P at the coincidence interface of Cu(111) with Al-terminated wurtzite AlN(0001), one solute atom per 0.72 nm², matched at 13:9 surface cells, rotated by 13.9°, AlN strained by -2.2% and -2.2% | GGA-PBEsol (remark: the same calculation in r2SCAN missed its lab check; an idealized interface, with no sites tried inside the AlN; the conductor would break within itself first; includes a transfer of charge that parted faces wouldn't have) | Rice-Wang change in work of separation per solute atom, solute on the AlN fracture surface (negative if embrittling): -1.59 eV
sapphire (alumina), molybdenum interstitial (Mo_i), overall spin moment 2 μB when the defect charge is +2, 1 μB when it is +1 | HISS (remark: from an extrapolated curve; such barriers missed their lab check, and real ones can be far lower) | electron capture barrier Eb (classical, CCD, initial charge state q = +2): 1.28 eV
clean (100) surface of MgO, Co atom (bonded to 7 C) of intact adsorbed CoCp(CO)2, at a coverage of 0.71/nm² | r²SCAN ΔSCF on r²SCAN+rVV10 geometries (remark: its lab check passed, but had no case like this; its calibration, in a metal, may not carry over; less sure, as electrons probably drifted into a level that the hole pulls down; less sure for a transition metal in a compound) | Co 2p3/2 binding energy (referenced to the vacuum level of the adsorbate-free surface, calibrated to one measured line): 786.16 eV
zinc-blende Si0.5Ge0.5, platinum-on-silicon substitution (Pt_Si), an ordered alloy, charge +1, spin 1/2, about C3v symmetry, nucleus: Ge with 3 Si at 2.39 to 2.40 Å and 1 Pt at 2.42 Å, 2.42 Å from the atom with the most spin | HSE (remark: sensitive to the k-mesh; the isotropic part lacks core polarization) | ⁷³Ge principal hyperfine coupling constant of smallest magnitude: -28.7 MHz | ⁷³Ge hyperfine principal value A2 (ordered by magnitude): -28.7 MHz | largest-magnitude principal value of the ⁷³Ge hyperfine tensor: -64.0 MHz
titanium disilicide (Fddd, orthorhombic), rhenium-on-titanium substitution (Re_Ti), chemical-potential range limited by precipitation of the pure elements or by vacancies forming spontaneously, without other compounds as competing phases | RPBE on r²SCAN geometries (remark: not checked against measurements) | defect formation energy of dissolved Re, Ti-rich chemical potentials, bulk Re reference: 0.48 eV | defect formation energy of dissolved Re, Si-rich chemical potentials, bulk Re reference: -1.07 eV
ferroelectric LiTaO3 (R3c), Ni on Ta's site | G0W0 from r²SCAN + r²SCAN relaxation energies (remark: less sure for a partly filled d or f shell; a charge may not be stable; the host's gap is unsure; not converged with the cell's size; not checked against measurements) | double acceptor level (-/2-) above Ev: 2.38 eV
the gas-phase oxidative addition IrH(CO)3 + CH4 → IrH2(CH3)(CO)3 | transition-state theory with Eckart tunneling on ωB97M-V//ωB97X-D3(BJ) (remark: this method missed its lab check on rates; may be far slower at low pressure) | log10 of the fraction of collisions leading to reaction at 100 °C (high-pressure limit): -16.5 | log10 of the fraction of collisions leading to reaction at 200 °C (high-pressure limit): -13.9 | log10 of the fraction of collisions leading to reaction at 300 °C (high-pressure limit): -12.1 | log10 of the fraction of collisions leading to reaction at 400 °C (high-pressure limit): -10.8
divanadium nitride (P-31m, trigonal), antimony-on-vanadium substitution (Sb_V) | RPBE on r²SCAN geometries (remark: not checked against measurements) | solution energy of Sb relative to bulk Sb and bulk V: 4.83 eV
Mo(CH2CHCH2)Cp(CO)2 adsorbed on Mo(321) precovered with 10.8 NH per nm², 1.67 nm² of surface per periodic cell | rev-vdW-DF2 (remark: an adsorbed state may be short-lived; it may split as it lands) | net QTAIM charge on the adsorbate: -0.07 e | work function shift upon adsorption: 0.20 eV | highest harmonic vibrational frequency of the adsorbate: 3153 cm-1
bare (100)-oriented germanium surface with asymmetric dimers in a primitive (2×2) pattern, C atom (in C4H10AlO; bonded to 3 H and Al) of the adsorbed product of the step AlMe2(OiPr) → AlMe(OiPr)* + Me*, at a coverage of 0.78/nm² | r²SCAN on r²SCAN+rVV10 geometries (remark: the product may have lower forms) | Bader atomic charge q(C) in the electronic ground state: -0.81 e | QTAIM charge of C in the presence of the core hole, including the hole's charge: -1.42 e | Bader electron gain ΔN of the adsorbate in response to core ionization (overestimates the transferred charge): 0.29
the aqueous cleavage of the Sc-N bond of Sc(OH)2(H2O)-NHSc(OH)2(H2O) (a cluster model of ScN) by HF with H3O⁺, 3 further explicit waters, etchant at 1 mol/L, its parts already together, a path on which the metal first binds the new group | LC-ωPBE-D3(BJ)/SMD//B3LYP-D4 (remark: this method missed its lab check; the metal has fewer neighbors than in many solids, so may react far more easily than its film; the metal may hold too few waters; ωB97M-V's barriers on metals are below measured ones; forms with a further bridge, which can be much lower, were left out) | activation free energy at 25 °C (largest rise from the reactants or any earlier minimum): 48.6 kJ/mol | lg(k/s⁻¹) per bond from Eyring theory at 25 °C and c(preassociated etchant) = 1 mol/L: 4.3
Si-N bond breaking by H2O in the water-solvated Si(NH2)3-N(CH3)SiH3 cluster model of SiCN, 3 additional explicit water molecules, pure water, associative mechanism | B3LYP-D4/C-PCM (remark: this method missed its lab check; ωB97M-V's Si-N barriers are far below those from measured etch rates) | rise in G at 25 °C evaluated between the same two points as the ωB97M-V barrier: 80.6 kJ/mol